{"formula": "(FeₓIn₁₋ₓ)₂O₃ (x = 0.75)", "sg": "R-3c", "case": "substitutionally disordered alloy", "xc": "r2SCAN+U", "average magnitude of the local Fe spin moment (atomic spheres) [Bohr magnetons]": 3.91, "average magnitude of the local O spin moment (atomic spheres) [Bohr magnetons]": 0.06}
{"formula": "alpha-Al2O3", "sg": "R-3c", "case": "F on O's site next to a vacancy of O", "xc": "DFT (r2SCAN)", "E(d = 3.79 Å) − E(nearest pair) for q = +3 (lowest found) [eV]": 0.32, "E(d = 3.96 Å) − E(nearest pair) for q = +3 (lowest found) [eV]": -0.12, "E(d = 4.34 Å) − E(nearest pair) for q = +3 (lowest found) [eV]": -0.01}
{"formula": "hexagonal cadmium telluride", "case": "cadmium-on-tellurium antisite (CdTe)", "xc": "r2SCAN+rVV10 with HSE06 band edges", "(+2/+1) defect level above the top of the valence band [eV]": 0.85, "(+2/+1) defect level below the bottom of the conduction band [eV]": 0.76, "(+1/0) defect level above the top of the valence band [eV]": 0.87, "(+1/0) defect level below the bottom of the conduction band [eV]": 0.74, "(0/−1) defect level above the top of the valence band [eV]": 1.45, "(0/−1) defect level below the bottom of the conduction band [eV]": 0.16}
{"formula": "BaMg2Sb2", "sg": "P-3m1", "case": "(10-11) surface, ending in Mg over Sb, from the bulk band edges", "xc": "r2SCAN+rVV10", "E_vac − E_CBM [eV]": 2.70}
{"formula": "HAsTeO₅", "sg": "P2₁/c", "xc": "r2SCAN+rVV10", "energy above the hull (EAH) [meV per atom]": 0.0, "cohesion energy [eV/atom]": 3.96, "mass density [g/cc]": 4.65, "heat of formation with spin-orbit effects included [eV/atom]": -1.185}
{"formula": "TiGeSi(010) surface", "sg": "Cmcm", "case": "Ge-terminated, with Ti beneath", "xc": "DFT (r2SCAN)", "average surface stress (f_xx + f_yy)/2 (positive in tension) [N/m]": 2.1}
{"formula": "indium aluminum oxide In₃AlO₆", "sg": "R-3", "case": "(10-11) surface plane, terminated by a half layer of In, with O and O beneath, from the bulk band edges", "xc": "hybrid DFT (HSE06)", "E_vac − E_CBM [eV]": 3.60}
{"formula": "NbO2", "sg": "I41/a", "case": "interstitial H", "xc": "r2SCAN with HSE06 band edges", "(+1/−1) defect level above the top of the valence band [eV]": 1.06, "(+1/−1) defect level below the bottom of the conduction band [eV]": 0.22}